[PET-OMat-S (machine-learned potential)] FeSi-type ruthenium monosilicide (space group P2₁3): volume = 13.3 Å³ per atom